formula  space group  system  theory  remark  result
amorphous In-Ga-Zn oxide (In:Ga:Zn = 1:3:2)  -  Zn atom (neighbours O at 1.87, 1.89 and 1.90 Å; nearest metal Zn at 2.78 Å; 2.33 Å from the defect) at an O vacancy (charge +2; the missing O was bonded to 1 In, 1 Ga and 2 Zn; nearest metals Ga at 1.9 Å, Zn at 2.3 Å, Zn at 2.3 Å, In at 2.8 Å and Zn at 3.4 Å)  HSE06 on r²SCAN geometries  such values missed their lab check; a learned potential made the glass  nuclear quadrupole coupling constant C_Q of ⁶⁷Zn 53.6 MHz; electric-field-gradient (EFG) asymmetry η 0.30
wurtzite ZnO  P63mc  Os on Zn's site, net spin 2 μB at charge +2 and 3 μB at charge +1, in a metastable form at charge +2  hybrid DFT (HSE06)  a lower electronic state was found; the spin is unsure; such barriers missed their lab check, and real ones can be far lower  Eb,p (classical, CC diagram, q = +1 before capture) 0.28 eV
NH2/H-terminated Si(100)-(2×1) (one of each per dimer, all NH2 on one side of the row)  -  etch step (*Si)2(*SiH)Si(NH2) + HF(g) + HF(g) → (*Si)(*SiH)SiF(NH2) + *SiH + HF(g) (HF breaking the Si-Si back bond, with a second HF as the proton's relay), 1.18 nm² cell  rev-vdW-DF2//r²SCAN+rVV10  not checked against measurements; a better way to the gas may need less  desorption energy E_des of the volatile product 0.36 eV
clean InN(10-10)  -  reaction SiH4(g) → SiH3* + H* (dissociative adsorption; SiH3 goes to the In atom and H to the N atom) at two top atoms that face each other across a trough (bare In and bare N), 1.61 nm² cell  RPBE//r²SCAN+rVV10  r2SCAN+rVV10 missed its lab check on barriers; a lower path may exist; other bonds change too; the product isn't quite the equation's  reverse barrier 0.99 eV